With r²SCAN-L, we obtain for neutral antisite Cr on the Si sublattice in rhombohedral Nb2Cr3Si (niobium chromium silicide) (space group R-3m, No. 166) (24 atoms per supercell) a N(E) within ~0.4 eV of EF of 0.787 states/eV per atom.
Calculations on Sc6O3N2 (space group C2/m) with r²SCAN yield a N(E) within ~0.4 eV of EF of 0.363 states/eV per atom, a Voigt–Reuss–Hill shear modulus of 110.6 GPa, a Young's modulus (Voigt–Reuss–Hill average) of 271.8 GPa, a mixing enthalpy with respect to C2/m Sc6N5 and C2/m Sc6O5 of -65.21 meV atom⁻¹, a Voigt-Reuss-Hill Poisson ratio ν_VRH of 0.229 and an aggregate compressional wave velocity VP of 8.599 km/s.
Calculations on trigonal Ni6Cu3Sn2Sb (nickel copper tin antimonide) (space group P-3m1, No. 164) with r²SCAN yield a N(E) within ~0.4 eV of EF of 0.525 states/eV per atom.
With MS-B86bl, we obtain for an Ag dopant on a Rh site (site 4 of 5) in monoclinic Rh10GeAs4 (space group C2/m, No. 12) (substitution level 1/30) a N(E) within ~0.4 eV of EF of 0.386 states/eV per atom.
Calculations on In substituting for Ti in B11 TiAu (space group P4/nmm) (1 in 16) with vdW-DF-C09 yield a N(E) within ~0.4 eV of EF of 0.651 states/eV per atom.
With HSE06, we obtain for L12 Ni3Ge (space group Pm-3m, No. 221) a N(E) within ~0.4 eV of EF of 0.438 states/eV per atom.
Calculations on tetragonal intermetallic CoInSn (space group P4/mbm, No. 127) with PBEsol yield a N(E) within ~0.4 eV of EF of 0.744 states/eV per atom.
Calculations on tetragonal intermetallic PdZnIn4 (space group P4/mmm, No. 123) with r²SCAN yield a N(E) within ~0.4 eV of EF of 0.315 states/eV per atom.
Calculations on a Ta dopant on an Ir site in D019 Ir3W (substitution level 1/18) with optB88-vdW yield a N(E) within ~0.4 eV of EF of 0.605 states/eV per atom.
With r²SCAN, we obtain for Ta3W3C2N4 (space group P3m1) a N(E) within ~0.4 eV of EF of 0.165 states/eV per atom.
With optPBE-vdW, we obtain for a neutral Ge vacancy in tetragonal Mn3Ge (manganese germanide) (space group I4/mmm, No. 139) (32 atoms per supercell) a N(E) within ~0.4 eV of EF of 0.852 states/eV per atom, a spin polarization near EF of -38.79 %, a total magnetization of the cell of 10.29 μB and a maximum spin magnetic moment on a single atom of 2.674 μB.
Calculations on YNiP2 (space group I-4m2) with GAM yield a N(E) within ~0.4 eV of EF of 0.313 states/eV per atom.
Calculations on Ti4Al (space group C2/c) with HISS (remark: doubtful: the average over energy may be far from the value at the Fermi level itself, and can even change the other way) yield a N(E) within ~0.4 eV of EF of 0.692 states/eV per atom.
With HSE03, we obtain for a neutral Ag-on-Al antisite in Co2NiAgAl4 (space group Cmmm) (32-atom cell) a N(E) within ~0.4 eV of EF of 0.308 states/eV per atom.
With r²SCAN, we obtain for a Li dopant on a Cu site in cubic intermetallic ZrRh2Cu (space group Fm-3m, No. 225) (substitution level 1/8) a N(E) within ~0.4 eV of EF of 0.624 states/eV per atom.
Calculations on a Na dopant on a Pd site in NiAs-type PdTe (substitution level 1/16) with HSE06 yield a N(E) within ~0.4 eV of EF of 0.421 states/eV per atom.